Computed values

* Mo2S3Se (Pmm2), +3.6% isotropic strain within the (010) plane: r2SCAN+rVV10 (remark: doubtful: the gap is so narrow that the bands may be inverted) electron effective mass 0.56 m_0